DFT results

Compound & System & Functional & C_Q(⁶⁹Ga) [MHz] & Spin density integrated over the atom's Voronoi cell [electrons] \\
\hline
alpha-GaN & pair made of a fluorine substitutional on nitrogen and an iron substitutional on gallium, charge +1, spin 2, about Cs symmetry, nucleus: Ga with 4 N at 1.94 to 1.96 Å, 2.88 Å from the atom with the most spin, mean of 2 alike & PBEsol on HSE06 geometries & 2.74 & 0.004 \\